Q: What does RPBE ΔSCF on r2SCAN+rVV10 geometries give for a C atom (bonded to N and 3 C) of intact adsorbed tBuNH2 on Ir(111)-(2×2)-O (θ = 1/4, fcc sites) (0.98 nm⁻² coverage) (remark: its lab check passed, but had no case like this)?
A: The C 1s BE (vs. EF, one-point calibration to experiment) is 285.90 eV.

Q: What does r2SCAN ΔSCF on r2SCAN+rVV10 geometries give for a C atom (bonded to H, O and 2 C) of intact adsorbed AlMe2(OiPr) on fluorinated (-111) facet of m-HfO₂ (θ_F = 18.3 nm⁻²) (0.76 nm⁻² coverage) (remark: its lab check passed, but had no case like this; the surface is metastable, as it has a lower form; a bond of the surface opens)?
A: The C 1s core-level binding energy (CLBE, from the surface's pre-adsorption vacuum level, aligned to one measured peak) is 293.83 eV.

Task: estimate the HSE06 ΔSCF on r2SCAN+rVV10 geometries result for a surface C atom (bonded to 3 H, and to C of the adsorbate; 1.2 Å above the adsorbate-free surface's top heavy atom) beside reacted acetone (turned into C4H9O (with CH3 from the slab, on Si)) on amorphous SiO₂ terminated with 2.1 OSiMe3 and 2.1 OH per nm² (0.69 nm⁻² coverage) (remark: its lab check passed, but had no case like this; one small patch, and a learned potential made the glass; the surface is metastable, as it has a lower form; other products may be lower).
Answer: C 1s core-level binding energy (CLBE, from the surface's pre-adsorption vacuum level, aligned to one measured peak) 289.52 eV

Q: What does r2SCAN ΔSCF on r2SCAN+rVV10 geometries give for a C atom (in C6H18N3Zr; bonded to 3 H and N; one of 6 alike) of the adsorbed product of the step O-H* + Zr(NMe2)4 → O-Zr(NMe2)3* + HNMe2 on hydroxylated wurtzite ZnO(10-10), with 3.0 terminal OH, 3.0 bridging OH and 3.0 H2O per nm² (coverage 0.75 per nm²) (remark: its lab check passed, but had no case like this; the product may have lower forms)?
A: The C 1s core-level binding energy (CLBE, from the surface's pre-adsorption vacuum level, aligned to one measured peak) is 289.96 eV.